Simulation summary

Formula, Space group, Case, Theory, Remark, Energy of substitution [eV]
Mo4SSeTe6, Pm, "Fe substituting for Mo (site 1 of 4), 1 in 8", rev-vdW-DF2, doubtful, 1.5
ζ′-Au5Sn, -, "indium replacing tin (In_Sn), 1-in-4 replacement", DFT-PBE, doubtful, -0.1
sinoite (disilicon dinitride oxide), -, "germanium replacing nitrogen (Ge_N), 1-in-16 replacement", SCAN, doubtful: it includes the strain energy of another functional's geometry, 7.4
c-elemental silicon, -, "bismuth substitutional (Bi_Si), 1-in-32 replacement", DFT-PBEsol, -, 1.5
B1 zirconium(III) nitride, -, "carbon replacing nitrogen (C_N), 1-in-16 replacement", DFT (LDA), doubtful: it includes the strain energy of another functional's geometry, 2.3
CrB-type ZrNi, -, "hafnium replacing zirconium (Hf_Zr), 1-in-12 replacement", optB88-vdW, doubtful: it includes the strain energy of another functional's geometry, -0.2
dinickel germanide, P63/mmc, "indium replacing germanium (In_Ge), 1-in-12 replacement", DFT-PBEsol, -, 0.8
Mg4 S1 Se1 Te2, Amm2, "bromine replacing sulfur (Br_S), 1-in-4 replacement", PET-OMat-S+D3(BJ) (machine-learned potential), -, 1.0